First-principles data

With AM05, we obtain for Hf4AlGa [I422] a calculated Eg of 0.00 eV.
Calculations on a sheet of GaS with HSE06@PBE yield a calculated Eg of 3.34 eV.